First-principles data

(010)-oriented Zn3SSeTe surface in Cm, No. 8, 8.2 Å slab
functional: HSE06@PBE
calculated smallest direct gap: 2.897 eV

Ti<sub>2</sub>AlGaO<sub>6</sub> in R3
functional: MACE-MPA-0 (machine-learned potential)
elastic Debye temperature: 585.8 K

Na<sub>2</sub>PtC<sub>2</sub> in P-3m1, neutral missing Pt atom (V<sub>Pt</sub>), calculated in a cell of 30 atoms
functional: HSE06@PBE
calculated widest gap near the Fermi level: 1.314 eV
calculated gap between filled and empty levels: 1.314 eV

Hf<sub>2</sub>ZrC<sub>3</sub>(10-10) surface in P-3m1, 8.6 Å slab
functional: PET-OMat-S (machine-learned potential)
surface energy: 3.56 J/m2

Ba<sub>2</sub>SrZr<sub>2</sub>SnO<sub>9</sub> in Cmmm, N substitutional on O (N<sub>O</sub>) (site 2 of 4), 1 of 18 replaced
functional: DFT (PBE)
substitution energy: 5.19 eV

η2-AlCu, Sn substitutional on Al (Sn<sub>Al</sub>) (next to 6 Al and 6 Cu), 6.67% Sn substitution
functional: DFT (PBEsol)
density of states within about 0.4 eV of the Fermi level: 0.211 states/eV per atom

ordered Hf<sub>0.5</sub>Zr<sub>0.5</sub>C in R-3m, Y substitutional on Zr (Y<sub>Zr</sub>), +1% biaxial strain in the (0001) plane (cubic {111}), 1 in 8 substituted
functional: PET-OMAD-S (machine-learned potential)
substitution energy: 1.84 eV

ordered Cd<sub>0.5</sub>Zn<sub>0.5</sub>Te(110) surface in I-42d, 8.9 Å slab
functional: HSE06 hybrid DFT
calculated smallest direct gap: 2.478 eV